InSn36Si38Sb in P3, no spin by r²SCAN+rVV10 => volume per atom 27 Å^3/atom
AgHg₂InTe₄ in Pmn2₁ by r²SCAN+rVV10 => G 13 GPa, modulus of elasticity in tension 35 GPa
Ba₄CoS₅ in P4/mmm by r²SCAN => volume per atom 34 Å^3/atom
AlWO4 in I41md by r²SCAN => calculated band gap 1.0 eV